compound & theory & result \\
\hline
CdCl₂(0001) (R3̄m)/ZnS(111)A (F4̄3m) heterojunction & r²SCAN+rVV10 with HSE06 band edges & VBM of CdCl₂ relative to ZnS -3.32 eV; CBM of CdCl₂ relative to ZnS -1.86 eV \\
CoF₂(100) (P4₂/mnm)/YScO₃(001) (Pnma) heterojunction & r²SCAN+rVV10 with HSE06 band edges & VBM of CoF₂ relative to YScO₃ 0.426 eV; CBM of CoF₂ relative to YScO₃ -0.910 eV \\
GaAs(110) (F4̄3m)/Ga₂AsP(100) (P4̄m2) [zincblende (110)] heterojunction & r²SCAN+rVV10 with HSE06 band edges & VBM of GaAs relative to Ga₂AsP 0.229 eV; CBM of GaAs relative to Ga₂AsP -0.225 eV \\
Ga₃PO₇(112̄0) (R3m)/MgSiN₂(120) (Pna2₁) heterojunction & r²SCAN+rVV10 with HSE06 band edges & VBM of Ga₃PO₇ relative to MgSiN₂ -1.65 eV; CBM of Ga₃PO₇ relative to MgSiN₂ -1.77 eV \\
F-43m ZnTe(100) on P4/nmm SnO(001) & r²SCAN+rVV10 with HSE06 band edges & VBM of ZnTe relative to SnO 0.191 eV; CBM of ZnTe relative to SnO 1.98 eV \\
NaCl(100) (Fm3̄m)/InGaP₂(100) (P4̄m2) [zincblende (110)] heterojunction, lattice match 2 & r²SCAN+rVV10 with HSE06 band edges & VBM of NaCl relative to InGaP₂ -3.47 eV; CBM of NaCl relative to InGaP₂ 1.44 eV \\
R-3c Al2O3(0001) on Fm-3m SrF2(111) & r²SCAN+rVV10 with HSE06 band edges & VBM of Al₂O₃ relative to SrF₂ 2.28 eV; CBM of Al₂O₃ relative to SrF₂ 1.40 eV \\
F-43m CdS(100) on Pm-3m KMnF3(100) & r²SCAN+rVV10 with HSE06 band edges & VBM of CdS relative to KMnF₃ 0.268 eV; CBM of CdS relative to KMnF₃ -2.70 eV \\